Simulation summary

formula; symmetry; system; method; remark; result
Sc2Ge; Pnma; (210) surface; r²SCAN; on (210), next to Sc; "r2SCAN E_act for NH3_ads dissociation 0.48 eV; r2SCAN dissociative adsorption energy of NH3 (adjacent fragments) -3.05 eV; NH3 dissociation TS energy (r2SCAN) -0.677 eV"
Nb2MoB2; P4/mbm; (201) surface; r²SCAN; on (201), N next to Mo and Nb, H to B and Nb; "r2SCAN E_act for NH3_ads dissociation 0.70 eV; r2SCAN dissociative adsorption energy of NH3 (adjacent fragments) -2.07 eV; NH3 dissociation TS energy (r2SCAN) -0.435 eV"
Sn4Tl3Au4; No. 71; (001) surface plane; r²SCAN; on (001), N next to Tl, H to Au; "r2SCAN E_act for NH3_ads dissociation 2.18 eV; DFT-r2SCAN reaction barrier for NH3 dissociation starting from the free molecule and clean surface 1.77 eV; r2SCAN dissociative adsorption energy of NH3 (adjacent fragments) 1.25 eV; NH3 dissociation TS energy (r2SCAN) 1.769 eV"
Ta2Sc2C3; No. 12; (31-1) surface plane; r²SCAN; on (31−1), N next to Ta, H to Sc and Ta; "r2SCAN E_act for NH3_ads dissociation 0.61 eV; NH3 dissociation TS energy (r2SCAN) -0.259 eV"
Hf2GeAs3; No. 115; (001) surface plane; r²SCAN; on (001), N next to Hf, H to As; "r2SCAN E_act for NH3_ads dissociation 1.52 eV; DFT-r2SCAN reaction barrier for NH3 dissociation starting from the free molecule and clean surface 0.76 eV; r2SCAN dissociative adsorption energy of NH3 (adjacent fragments) 0.39 eV; NH3 dissociation TS energy (r2SCAN) 0.758 eV"
Bi3Nd4Te; No. 139; (001) surface plane; r²SCAN; on the NdBi side of (001), N next to Nd, H to Bi and Nd; "r2SCAN E_act for NH3_ads dissociation 1.82 eV; DFT-r2SCAN reaction barrier for NH3 dissociation starting from the free molecule and clean surface 0.87 eV; r2SCAN dissociative adsorption energy of NH3 (adjacent fragments) 0.65 eV; NH3 dissociation TS energy (r2SCAN) 0.873 eV"
SnScO; No. 129; (102) surface plane; r²SCAN; on (102), N next to Sc, H to Sn; "r2SCAN E_act for NH3_ads dissociation 1.23 eV; NH3 dissociation TS energy (r2SCAN) -0.03 eV"
Co3Hf; No. 221; (111) surface plane; r²SCAN; on (111), N next to Hf, H to Co and Hf; "r2SCAN E_act for NH3_ads dissociation 0.71 eV; NH3 dissociation TS energy (r2SCAN) -0.449 eV"